Calculated properties

Within hybrid DFT (HSE06), Hf5Rb4O12 (P-3m1, #164) is found to have a largest eigenvalue of the κl tensor at 300 K (HSE06 + BTE) of 7.16 W m-1 K-1.
Within hybrid DFT (HSE06), CaAlSiO4F (C2/c) is found to have a largest eigenvalue of the κl tensor at 300 K (HSE06 + BTE) of 8.91 W m-1 K-1.